Calculated properties

compound & space group & system & theory & remark & result \\
\hline
AlN(10-10) slab with a single H adsorbed on every top-layer N and a single OH on every top-layer Al & - & band of the symmetric Mo-O stretch of O bonded to Mo (one mode per cell) at the reacting site after the step O-H* + MoO2Cl2 → O-MoO2Cl* + HCl, 0.9 nm² supercell & rev-vdW-DF2 & the product may have lower forms & average length of the stretching bonds 1.702 angstrom \\
wurtzite GaN & P63mc & Fe on Ga's site next to Ge on Ga's site, charge 0, spin 2, about C1 symmetry, nucleus: Ga with 4 N at 1.90 to 2.00 Å, 3.17 Å from the atom with the most spin & HSE06 & - & spin density integrated over the atom's Voronoi cell 0.007 electrons; net s-electron spin within the atom's projector augmented-wave sphere 0.002 electrons; PAW-sphere p spin population of the atom 0.002 electrons; d-orbital spin population in the atom's PAW sphere 0.003 electrons \\
InGaZnO4 with an amorphous structure & - & In atom (bonded to 6 O; 2.49 Å from the defect) at interstitial H (charge +1; as a hydroxyl; nearest metals Ga at 2.3 Å, In at 2.5 Å, Zn at 2.5 Å, In at 2.8 Å and In at 3.4 Å) & LAK on r2SCAN geometries & such values missed their lab check, which had only other elements; a learned potential made the glass; includes a lasting rearrangement of the glass; the sign means little, as η is near 1 & ¹¹⁵In quadrupole coupling C_Q (eQV_zz/h) 236 MHz \\
amorphous In-Ga-Zn oxide (In:Ga:Zn = 3:2:1) & - & O atom (bonded to 1 In and 2 Ga; 2.83 Å from the defect) at an O vacancy (charge 0; the missing O was bonded to 1 In, 1 Ga and 1 Zn; nearest metals Zn at 1.6 Å, Ga at 1.6 Å, In at 2.2 Å, Ga at 3.2 Å and Ga at 3.7 Å) & HSE06 on r2SCAN geometries & such values missed their lab check; a learned potential made the glass & nuclear quadrupole coupling constant C_Q of ¹⁷O 5.94 MHz \\